DFT results

Within HSE06 on r2SCAN geometries, 4H-SiC (P63mc) doped with 7.6×10²⁰ cm⁻³ N (1.56% of the C sublattice) (uncharged dopants in a regular array, each on a quasi-cubic site next to 4 silicon atoms, r2SCAN lattice as before doping, 3m symmetry at the dopant, SOC ignored) (remark: not checked against measurements; another form is close in energy, and other methods may prefer it) is found to have a free electrons per dopant of 1. Within TASK on r2SCAN geometries, the monoclinic β polymorph of Ga2O3 (C2/m) with Ga-site Ce doping (site fraction 4.17%, dopant density 1.6×10²¹/cm³) (periodic supercell, dopant charge state q = 0, site next to 6 O, undoped r2SCAN cell parameters, site point group m, SOC not included) (remark: not checked against measurements; one dopant per cell can't show mixed charge states; dopant states pin the Fermi level, so the carrier count is an estimate) is found to have a free electrons per dopant of 0.10. GaAs (F-43m) with 6.25% of the As atoms replaced by Se (1.4×10²¹ cm⁻³) (without spin-orbit coupling, periodic arrangement of neutral dopant atoms, undoped bulk r2SCAN cell dimensions) was studied in LAK on r2SCAN geometries (remark: not checked against measurements), where its free electrons per dopant equals 1. Within HSE06 on r2SCAN geometries, the monoclinic β polymorph of Ga2O3 (C2/m) with O-site Cl doping (site fraction 2.78%, dopant density 1.6×10²¹/cm³) (periodically repeated neutral dopants, site with 3 Ga neighbors (1 tetrahedrally coordinated), r2SCAN lattice constants of the pristine host, site symmetry m, no SOC) (remark: not checked against measurements) is found to have a free electrons per dopant of 1 and a calculated undoped host band gap of 4.149 eV. Within r2SCAN, 4H-SiC (P63mc) doped with 3.8×10²⁰ cm⁻³ P (0.781% of the C sublattice) (uncharged dopants in a regular array, each on a quasi-cubic site next to 4 silicon atoms, r2SCAN lattice as before doping, 3m symmetry at the dopant, SOC ignored) (remark: not checked against measurements; another form is close in energy, and other methods may prefer it) is found to have a free electrons per dopant of 1. Within r2SCAN, bismuth-doped silicon (Fd-3m) with a substitutional dopant concentration of 7.7×10²⁰ cm⁻³ (1.56 at.%) (without spin-orbit coupling, periodic arrangement of neutral dopant atoms, undoped bulk r2SCAN cell dimensions) (remark: not checked against measurements) is found to have a free electrons per dopant of 1. Within LAK on r2SCAN geometries, InGaZnO4 (R3m) with H on 2.78% of the O sites (1.4×10²¹ cm⁻³) (crystal with Ga and Zn in separate layers, periodic array of neutral dopants, site beside 1 Ga and 3 Zn, at the undoped r2SCAN lattice, site symmetry m, no spin-orbit coupling) (remark: not checked against measurements) is found to have a free electrons per dopant of 1. GaN (space group P6_3mc) doped with 9.2×10²⁰ cm⁻³ of S replacing 2.08% of the N atoms (without spin-orbit coupling, periodic arrangement of neutral dopant atoms, undoped bulk r2SCAN cell dimensions) was studied in r2SCAN (remark: not checked against measurements), where its free electrons per dopant equals 1. the monoclinic β polymorph of Ga2O3 (C2/m) with Ga-site Si doping (site fraction 8.33%, dopant density 3.2×10²¹/cm³) (periodic supercell, dopant charge state q = 0, site next to 4 O, undoped r2SCAN cell parameters, SOC not included) was studied in TASK on r2SCAN geometries (remark: not checked against measurements), where its free electrons per dopant equals 1. Within HSE06 on r2SCAN geometries, hexagonal SiC (4H, P6₃mc) with 1.3×10²¹ Bi atoms/cm³ occupying 2.78% of the C positions (neutral dopants periodically arranged on hexagonal sites (4 Si neighbors, symmetry 3m), undoped lattice constants from r2SCAN, SOC omitted) (remark: not checked against measurements; another form is close in energy, and other methods may prefer it; one dopant per cell can't show mixed charge states; dopant states pin the Fermi level, so the carrier count is an estimate) is found to have a free electrons per dopant of 0.90. Within TASK on r2SCAN geometries, SnO2 (P42/mnm) with As on 6.25% of the Sn sites (1.7×10²¹ cm⁻³) (periodic array of neutral dopants, at the undoped r2SCAN lattice, no spin-orbit coupling) (remark: not checked against measurements) is found to have a free electrons per dopant of 1. SiGe (space group F-43m) doped with 3.7×10²⁰ cm⁻³ Sb occupying 1.56% of the Si sublattice (atomically ordered alloy, neutral dopants on a regular lattice, r2SCAN cell of the dopant-free crystal, SOC off) was studied in HSE06 on r2SCAN geometries (remark: not checked against measurements), where its free electrons per dopant equals 1 and its calculated undoped host band gap equals 1.092 eV. hexagonal SiC (4H, P6₃mc) with 1.0×10²¹ N atoms/cm³ occupying 2.08% of the C positions (uncharged dopants in a regular array, each on a quasi-cubic site next to 4 silicon atoms, r2SCAN lattice as before doping, 3m symmetry at the dopant, SOC ignored) was studied in HSE06 on r2SCAN geometries (remark: not checked against measurements; another form is close in energy, and other methods may prefer it), where its free electrons per dopant equals 1. Within HSE06 on r2SCAN geometries, cubic SiC (3C, F-43m) with 3.12% of the silicon atoms replaced by tellurium (1.5×10²¹ cm⁻³) (neutral impurities periodically arranged on sites of -43m symmetry, undoped crystal's r2SCAN cell dimensions, no spin-orbit interaction) (remark: not checked against measurements; another form is close in energy, and other methods may prefer it) is found to have a free electrons per dopant of 2. Within LAK on r2SCAN geometries, heavily arsenic-doped germanium (Fd-3m, 3.12% of sites substituted, 1.4×10²¹ cm⁻³) (neutral dopants in a periodic supercell, undoped r2SCAN lattice parameters, without SOC, CBM taken at L) (remark: not checked against measurements) is found to have a free electrons per dopant of 1. Within HSE06 on r2SCAN geometries, β-Ga2O3:H (C2/m, [H] = 9.5×10²⁰ cm⁻³, on 1.67% of O sites) (periodically repeated neutral dopants, site with 3 Ga neighbors (1 tetrahedrally coordinated), r2SCAN lattice constants of the pristine host, site symmetry m, no SOC) (remark: not checked against measurements; another form is close in energy, and other methods may prefer it) is found to have a free electrons per dopant of 1. SnO2 (P42/mnm) with P on 6.25% of the Sn sites (1.7×10²¹ cm⁻³) (periodic array of neutral dopants, at the undoped r2SCAN lattice, no spin-orbit coupling) was studied in HSE06 on r2SCAN geometries (remark: not checked against measurements), where its free electrons per dopant equals 1 and its calculated undoped host band gap equals 2.827 eV. F-substituted SnO2 (P42/mnm, O-site dopant fraction x = 3.12%, N_F = 1.7×10²¹ cm⁻³) (without spin-orbit coupling, periodic arrangement of neutral dopant atoms, undoped bulk r2SCAN cell dimensions) was studied in TASK on r2SCAN geometries (remark: not checked against measurements), where its free electrons per dopant equals 1. GaAs (space group F-43m) doped with 8.1×10²⁰ cm⁻³ Sn occupying 3.7% of the Ga sublattice (without spin-orbit coupling, periodic arrangement of neutral dopant atoms, undoped bulk r2SCAN cell dimensions) was studied in LAK on r2SCAN geometries (remark: not checked against measurements), where its free electrons per dopant equals 1. Within HSE06 on r2SCAN geometries, the monoclinic β polymorph of Ga2O3 (C2/m) with Ga-site Zr doping (site fraction 8.33%, dopant density 3.2×10²¹/cm³) (periodic supercell, dopant charge state q = 0, site next to 6 O, undoped r2SCAN cell parameters, SOC not included) (remark: not checked against measurements; one dopant per cell can't show mixed charge states) is found to have a free electrons per dopant of 1. Within LAK on r2SCAN geometries, arsenic-doped silicon (Fd-3m) with a substitutional dopant concentration of 9.2×10²⁰ cm⁻³ (1.85 at.%) (without spin-orbit coupling, periodic arrangement of neutral dopant atoms, undoped bulk r2SCAN cell dimensions) (remark: not checked against measurements) is found to have a free electrons per dopant of 1. Within HSE06 on r2SCAN geometries, the P42/mnm phase of SnO2 in which hydrogen substitutes for 1.56% of the oxygen atoms (8.6×10²⁰ dopants per cm³) (without spin-orbit coupling, periodic arrangement of neutral dopant atoms, undoped bulk r2SCAN cell dimensions) (remark: not checked against measurements) is found to have a free electrons per dopant of 1 and a calculated undoped host band gap of 2.827 eV. In2O3 (Ia-3) doped with hydrogen to 9.5×10²⁰ cm⁻³ (2.08% of the oxygen sites) (without spin-orbit coupling, periodic arrangement of neutral dopant atoms, undoped bulk r2SCAN cell dimensions) was studied in r2SCAN (remark: not checked against measurements), where its free electrons per dopant equals 1. Si3Ge (P-4m2) with As on 4.17% of the Si sites (1.5×10²¹ cm⁻³) (ordered alloy, periodic array of neutral dopants, site beside 2 Si and 2 Ge, at the undoped r2SCAN lattice, site symmetry mm2, no spin-orbit coupling) was studied in TASK on r2SCAN geometries (remark: not checked against measurements; another form is close in energy, and other methods may prefer it), where its free electrons per dopant equals 1. In2O3 (cubic, Ia-3) with 6.25% W occupancy of the In sublattice (1.9×10²¹ cm⁻³) (dopants: neutral and periodic, site neighbors: 6 O, lattice: undoped r2SCAN, site symmetry: 2, SOC: off) was studied in TASK on r2SCAN geometries (remark: not checked against measurements; another form is close in energy, and other methods may prefer it; one dopant per cell can't show mixed charge states), where its free electrons per dopant equals 1. Within LAK on r2SCAN geometries, heavily fluorine-doped ZnO (P63mc, 6.25% of the oxygen replaced, 2.6×10²¹ dopant atoms/cm³) (without spin-orbit coupling, periodic arrangement of neutral dopant atoms, undoped bulk r2SCAN cell dimensions) (remark: not checked against measurements) is found to have a free electrons per dopant of 1. GaN (space group P6_3mc) doped with 6.1×10²⁰ cm⁻³ of S replacing 1.39% of the N atoms (without spin-orbit coupling, periodic arrangement of neutral dopant atoms, undoped bulk r2SCAN cell dimensions) was studied in r2SCAN (remark: not checked against measurements), where its free electrons per dopant equals 1. Br-doped 2H-MoSe2 (P63/mmc, 6.25% of Se sites substituted, 2.0×10²¹ cm⁻³) (layered bulk, periodic dopants (q = 0), undoped r2SCAN+rVV10 cell, w/o SOC) was studied in r2SCAN on r2SCAN+rVV10 geometries (remark: not checked against measurements; one dopant per cell can't show mixed charge states), where its free electrons per dopant equals 1. Within r2SCAN, InP (space group F-43m) doped with 7.3×10²⁰ cm⁻³ Si occupying 3.7% of the In sublattice (neutral dopants in a periodic supercell, lattice constants fixed at the undoped r2SCAN+rVV10 values, without SOC) (remark: not checked against measurements) is found to have a free electrons per dopant of 1.